When cadmium metastannate (CdSnO3) [C2/m] (ε_biax = +1% in the (010) plane) is calculated with LDA, the electron effective mass is 0.12 electron masses. We ran r²SCAN on ordered Hf0.25Zr0.75N [C2/m] (uniaxial ε_[100] = -3%, ε⊥ = 0) and found that its density of states within about 0.2 eV of the Fermi level is 0.298 states/eV per atom, its energy relative to the unstrained cell is 16.05 meV/atom and its uniaxial stress, positive in tension is -14.45 GPa. When CsTlBr3 [Pm-3m] (-1.5% uniaxial deformation along [110]) is calculated with PBE+D4, the volume is 39 Å³ per atom. We ran rigid-ion Morse (force field) on ordered Sr0.5Ca0.5TiO3 [I-42m] and found that its volume is 12 Å³ per atom. When ordered Cd0.5Zn0.5WO4 [P2] (uniaxial ε_[010] = +3%, ε⊥ = 0) is calculated with PBEsol, the electron effective mass is 1.60 electron masses. We ran PBE on ordered Cd0.5Zn0.5O [P3m1] (ε_biax = +0.75% in the (0001) plane) and found that its volume is 15 Å³ per atom. When kochkarite (PbBi4Te7) [P-3m1] is calculated with PET-OMAD-S+D3(BJ) (machine-learned potential), the volume is 32 Å³ per atom. We ran PET-OMat-S (machine-learned potential) on Li2ZrWO6 [R3] and found that its elastic constant C44 is 91.72 GPa, its Poisson's ratio (Hill average) is 0.229, its longitudinal speed of sound in a polycrystal is 6.341 km/s, its transverse speed of sound in a polycrystal is 3.759 km/s and its elastic Debye temperature is 555.4 K. When Sn2HfRuO6 [C2/m] is calculated with SevenNet-l3i5 (machine-learned potential), the lowest optical phonon at the zone centre (negative if imaginary) is -44.00 cm⁻¹. We ran HSE06@PBE on ordered MgSn0.5Ge0.5O3 [R3] (+1.5% [0001]/[11-20] shear strain) and found that its theoretical smallest direct gap is 4.722 eV. We ran PBE on Ga5AlSbAs5 [Pm] and found that its volume is 25 Å³ per atom. We ran PET-OMAD-S (machine-learned potential) on ordered Ga0.25Sc0.75N [P-6m2] and found that its volume is 13 Å³ per atom. We ran GFN1-xTB (tight binding) on ordered W0.75Mo0.25Se2 [Pmm2] (ε_biax = -1.5% in the (010) plane) (remark: doubtful: it relaxed to a cell whose proportions differ from the given one's by over 8%) and found that its volume is 19 Å³ per atom. When AlB5N6 [P-62m] (-4.5% uniaxial deformation along [1-100]) is calculated with PBE+D3, the theoretical band gap is 3.7 eV. We ran SevenNet-l3i5 (machine-learned potential) on LaAgTa2O7 [I-4m2] and found that its volume is 15 Å³ per atom. When Y3Sc4AlN8 [Pmmm] is calculated with PET-OMat-S (machine-learned potential), the bulk modulus is 175 GPa.